Compound & Symmetry & Theory & Result \\
\hline
RaPd(SeO3)2 & C2/c & DFT (r2SCAN) & energy above hull 2 meV/atom; cohesive energy 4.13 eV/atom; density 5.42 g/cm³; formation energy with spin-orbit coupling -1.365 eV/atom \\
cuspidine-type La$_{4}$Ga$_{2}$O$_{9}$ & - & DFT (r2SCAN) & electrons per atom (filled shells, Ga 4p) 0.8; band centre from the valence band top (filled shells, Ga 4p) -2.58 eV; electrons per atom (filled shells, O 2p) 4.8; band centre from the valence band top (filled shells, O 2p) -1.27 eV \\
monoclinic C$_{16}$H$_{16}$O$_{5}$ & C2 & r2SCAN+rVV10 & nearest neighbours (H–O) 0.98 Å; nearest neighbours (C–H) 1.08 Å; nearest neighbours (C–O) 1.21 Å; nearest neighbours (C–C) 1.33 Å \\
cubic silver magnesium chromium selenide (AgMgCr$_{4}$Se$_{8}$) & F$\bar{4}$3m & DFT (r2SCAN) & net moment 0.8 μB/atom \\
rhombohedral lanthanum uranium oxide (LaUO$_{4}$) & R$\bar{3}$m & r2SCAN+U & largest spin moment within a sphere 0.87 μB \\
orthorhombic C$_{2}$H$_{6}$ClN$_{5}$ & P2$_{1}$2$_{1}$2$_{1}$ & r2SCAN+rVV10 shifted to the HSE06 gap & onset of direct absorption at 1 per μm 5.79 eV; calculated onset above band gap 0.03 eV; onset of direct absorption at 10 per μm 5.94 eV; direct absorption at 589 nm 0.00 per μm; efficiency of an ideal solar cell 0.5 μm thick by direct absorption 0.0 % \\
monoclinic chromium vanadium oxide (CrV$_{2}$O$_{6}$) & C2 & r2SCAN+U & electrons per atom (filled shells, Cr 3d) 4.0; band centre from the valence band top (filled shells, Cr 3d) -2.94 eV; electrons per atom (filled shells, V 3d) 2.9; band centre from the valence band top (filled shells, V 3d) -4.37 eV; electrons per atom (filled shells, O 2p) 4.8; band centre from the valence band top (filled shells, O 2p) -4.04 eV \\
monoclinic potassium sodium scandium fluoride (KNaScF$_{5}$) & C2/c & r2SCAN shifted to the HSE06 gap & onset of direct absorption at 1 per μm 8.99 eV; calculated onset above band gap 0.22 eV; onset of direct absorption at 10 per μm 9.20 eV; direct absorption at 589 nm 0.00 per μm; efficiency of an ideal solar cell 0.5 μm thick by direct absorption 0.0 % \\
Li3Mn3Ti2O10 & P-1 & r2SCAN+U & electron mass (at 5° from [10−1]) 8.3 m_e; electron mass (at 11° from b) 14 m_e \\
monoclinic zirconium tantalum carbide (ZrTa$_{5}$C$_{5}$) & C2/m & DFT (r2SCAN) & mean Bader charge (Zr) 1.98 e; mean Bader charge (Ta) 1.62 e; mean Bader charge (C) -2.02 e \\
monoclinic rubidium sodium plutonium oxide (Rb$_{2}$NaPuO$_{4}$) & P2/m & r2SCAN shifted to the HSE06 gap & refractive index at 589 nm (at 51° from c) 1.76; refractive index at 589 nm (along b) 1.89; refractive index at 589 nm (at 34° from a) 1.97 \\
tetragonal Ti-Rh-Pd compound Ti$_{2}$RhPd & P4/mmm & DFT (r2SCAN) & states at the Fermi level 0.81 per eV per atom \\